compound, system, functional, remark, ⁷¹Ga C_Q [MHz], quadrupole asymmetry parameter η
a-InGaO (In:Ga = 1:5), "Ga atom (bonded to 5 O; to 4 O without the defect; 3.94 Å from the defect) at interstitial H (charge +1; as a hydroxyl; nearest metals Ga at 2.4 Å, Ga at 2.6 Å, Ga at 2.9 Å, Ga at 2.9 Å and In at 3.1 Å)", r²SCAN, "such values missed their lab check; a learned potential made the glass; includes a lasting rearrangement of the glass; the sign means little, as η is near 1", 14.1, 0.91